First-principles data

| Crystal | Case | Theory | Shortest distance from the molecule's N to the surface's Ti [Å] | Shortest distance from the molecule's O to the surface's Ti [Å] | Elongation of the molecule's most stretched N-O bond on adsorption [%] | Net Bader charge of the adsorbed molecule [e] |
|---|---|---|---|---|---|---|
| TiN(100) (clean surface) | dicarbonyl(methylcyclopentadienyl)(nitrosyl)molybdenum adsorbed, surface cell area 1.16 nm² | r²SCAN+rVV10 | 1.99 | 2.03 | 11 | -1.47 |